First-principles data

Within r2SCAN+rVV10, the etch step (*O)2SiF2 + H(g) → (*O)SiHF2 + *O• (H• breaking the Si-O back bond, from the Si side) on fluorine-terminated (0001) surface of α-quartz SiO$_2$ (9.7 F atoms per nm²) (1.44 nm² slab model) (remark: not checked against measurements) is found to have an initial-state adsorption energy E$_{ad}$ (negative for binding) of -0.06 eV and a reaction energy ΔE$_r$ (product relative to isolated reactants) of 1.79 eV. Within PBEsol, the band of the Al-Cl stretch of Cl bonded to Al (one mode per cell) at the reacting site after the step O-AlCl2* + H2O → O-AlCl(OH)* + HCl (earlier: AlCl3 monomer binds at O-H and loses Cl as HCl) on a-InGaZnO$_4$ with 6.9 surface OH sites per nm² (A$_{cell}$ = 1.2 nm²) (remark: not checked against measurements; one small patch, and a learned potential made the glass; the product may have lower forms) is found to have an I$_{IR}$ per cell (E ⊥ surface) of 21 km/mol. Within RPBE//r2SCAN+rVV10, the reaction ZrCp(NMe2)3 → Zr(C5H5)(NMe2)2* + NMe2* (dissociative adsorption) on bare TiN(100) (1.16 nm² cell) (remark: not checked against measurements; its electronic state is in doubt) is found to have a pre-reaction adsorption energy, negative when bound of 1.44 eV, a ΔE$_{rxn}$ from the separated reactants to the product of 0.84 eV and a reaction energy ΔE, separated reactants → product, at the most favorable site found of 0.85 eV. Within r2SCAN+rVV10, the non-polar Pbcn phase of Hf$_{0.5}$Zr$_{0.5}$O$_2$ with 3.12% of the cations replaced by Ba and 6.25% by Ta (relaxed lattice parameters and positions (zero stress), one Zr$_{15}$Hf$_{14}$Ta$_2$BaO$_{64}$ SQS, no configurational averaging) is found to have a mean net Bader charge of Ta of 3.05 e, a mean net Bader charge of Hf of 2.73 e, a mean net Bader charge of Zr of 2.70 e, a mean net Bader charge of Ba of 1.56 e and a mean net Bader charge of O of -1.35 e. An F atom (bonded to Si of the surface; accepting an H bond from N) of reacted NF3 (split into F2HN (with H from the slab, with no bond to the surface) and F (on Si)) on Si(110) surface with each outermost Si atom capped by one H atom (coverage = 0.80/nm2) was studied in r2SCAN+rVV10 (remark: other products may be lower), where its length of the F-Si bond to the substrate equals 1.64 Å, its hydrogen-bond distance to the H of the donor N–H group equals 2.02 Å and its vertical position with respect to the top non-H surface atom prior to adsorption equals 1.3 Å. Within HSE06, V_O + H near the Si$_4$O$_5$N$_2$/Si(001) interface (in the amorphous Si$_4$O$_5$N$_2$, 4.7 Å away from interface 1) (remark: one site in one model; the defect moves or rebonds away from this site; its rebonding leaves an atom further out short of a bond; not checked against measurements) is found to have an energy gain on capture of a free H atom (positive if bound) without change of the charge state +1 of 3.14 eV and an E$_{bind}$ (isolated H atom reference, E$_F$ = E$_{VBM}$(Si), > 0 if bound) of 3.14 eV. Within HSE06, a Sr-on-Hf substitution next to a Sr-on-Hf substitution in ferroelectric orthorhombic HfO$_2$ (charge -1, spin 1/2, about C1 symmetry, nucleus: Hf with 7 O at 2.02 to 2.29 Å, 3.99 Å from the atom with the most spin) (remark: the electron may be partly the host's own; the isotropic part lacks core polarization) is found to have a ¹⁷⁷Hf HFC principal value A$_{ii}$ (lowest in magnitude) of 21.0 MHz, an intermediate-magnitude principal value of the ¹⁷⁷Hf hyperfine tensor of 21.4 MHz and a largest-magnitude principal value of the ¹⁷⁷Hf hyperfine tensor of 39.0 MHz. Within rev-vdW-DF2, the band of the scissor of NH2 bonded to Si (2 modes per cell) at the reacting site after the step N-H* + Mo(NtBu)2(NMe2)2 → N-Mo(NtBu)2(NMe2)* + HNMe2 on β-Si3N4(0001) with 6.0 NH2 and 6.0 NH per nm² (1.5 nm² cell) (remark: not checked against measurements; the product may have lower forms) is found to have an I$_{IR}$ per cell (E ⊥ surface) of 36 km/mol. An O atom (bonded to 1 Ga and 3 Zn; 3.80 Å from the defect) at an O vacancy (charge +2; the missing O was bonded to 1 Ga and 2 Zn; nearest metals Zn at 2.2 Å, Zn at 2.3 Å, Ga at 2.7 Å, Ga at 3.1 Å and Zn at 3.3 Å) in amorphous Ga-Zn oxide (Ga:Zn = 1:5) was studied in r2SCAN (remark: such values missed their lab check; a learned potential made the glass; includes a lasting rearrangement of the glass), where its ¹⁷O quadrupole coupling C_Q (eQV_zz/h) equals 2.50 MHz and its electric field gradient asymmetry parameter equals 0.73. Within ωB97M-V//ωB97X-D3(BJ), the gas-phase dissociation CoCp(vtms)⁺ → CoCp⁺ + SiMe3(vinyl) (vtms: vinyltrimethylsilane) (remark: not checked against measurements; a ground state's spin is unsure) is found to have a dissociation energy at 0 K of 2.15 eV. Within optB86b-vdW on r2SCAN geometries, Ti diffusing by the vacancy mechanism in ScAl (Pm$\bar{3}$m) (on the Al sublattice, in a pair with one Al vacancy) (remark: not checked against measurements) is found to have a binding energy of the solute–vacancy pair (positive values mean binding) of -0.07 eV. the aqueous cleavage of the Si-Sb bond of SiH2(OH)-SbH2 (a cluster model of antimony-doped silicon) by acid hydrolysis with H3O⁺ (3 additional explicit water molecules, 1 M etchant, associative mechanism) was studied in LC-ωPBE-D3(BJ)/SMD//B3LYP-D4 (remark: this method missed its lab check; probably too high, as the hydronium must stay beside the bond), where its G(reactant complex) − G(separated reactants) at 25 °C equals 31.8 kJ/mol, its TS1 free energy relative to the separate reactants at 25 °C (2 H transfers) equals 99.3 kJ/mol, its Gibbs energy at 25 °C of intermediate 1 (bond not yet cleaved) with respect to the infinitely separated reactants equals 73.0 kJ/mol, its G$_{rel}$ of intermediate 2 (adduct, 25 °C, reference: reactants at infinite separation) equals 82.1 kJ/mol, its Gibbs energy ΔG at 25 °C of transition state 3 (silicon–antimony bond cleavage accompanied by hydrogen transfer) referenced to infinitely separated reactants equals 90.4 kJ/mol and its ΔG of the product complex vs. separated reactants (25 °C) equals -31.6 kJ/mol. a (110) BaTiO$_3$/BaSnO$_3$ perovskite SL (2 and 2 cation planes in turn, stress-free, space group Pma2, pseudocubic axes a ≤ b) was studied in PBEsol on r2SCAN+rVV10 geometries (remark: not checked against measurements), where its mean Z*$_{aa}$(Ba) equals 2.76 e, its site-averaged b-axis Born effective charge of barium equals 2.76 e, its mean Born effective charge Z*$_{cc}$ of Ba equals 2.82 e, its mean Z*$_{aa}$(Ti) equals 6.18 e, its site-averaged b-axis Born effective charge of titanium equals 6.18 e and its mean Born effective charge Z*$_{cc}$ of Ti equals 5.32 e. A Nb-on-Zn substitution in MgZn$_7$Se$_8$ (F$\bar{4}$3m) (at the 4b lattice site of an ordered alloy, with 4 selenium neighbours averaging 2.47 Å from the site, atoms exchanged with the pure elemental phases) was studied in r2SCAN with HSE06 band edges (remark: not checked against measurements), where its E$_{form}$ (E$_F$ at midgap) equals 1.41 eV and its equilibrium charge state for a mid-gap Fermi level equals 1 e. Within LDA, layered hexagonal (held flat) AlN with Zn on 16.7% of the cation sites and Si on 16.7% of the cation sites (clamped to the wurtzite phase's (0001) plane at +2% biaxial strain, one quasi-random Al32Zn8Si8N48 cell) (remark: not checked against measurements) is found to have an energy relative to the wz film of 350.5 meV per formula unit. Sc on Zr's site in HfZrO4 (P21) (an ordered alloy) was studied in DD-RSH-CAM (remark: less sure for a partly filled d or f shell; this method missed its lab check), where its (+/-) level relative to the valence band maximum equals 1.73 eV and its (+/-) level's depth below the conduction band minimum equals 4.99 eV.